DFT results

- a single W adatom on Ru(0001) with Mo in a quarter of its top layer: transition-state theory on PBEsol with r2SCAN+rVV10's prefactor (remark: not checked against measurements; the added element's arrangement is assumed) rate per path of hopping in the easiest direction (25 °C) 4.1e-07 s⁻¹, rate per path of hopping in the easiest direction (100 °C) 0.0025 s⁻¹, rate per path of hopping in the easiest direction (250 °C) 52 s⁻¹, rate per path of hopping in the easiest direction (400 °C) 13000 s⁻¹
- single Co adatom on one pseudomorphic layer of Rh grown on Cu(111): transition-state theory on RPBE with PBEsol's prefactor (remark: not checked against measurements; the added element's arrangement is assumed) rate per path of hopping in the easiest direction (25 °C) 1.8e+09 s⁻¹, rate per path of hopping in the easiest direction (100 °C) 8.4e+09 s⁻¹, rate per path of hopping in the easiest direction (250 °C) 4.8e+10 s⁻¹, rate per path of hopping in the easiest direction (400 °C) 1.3e+11 s⁻¹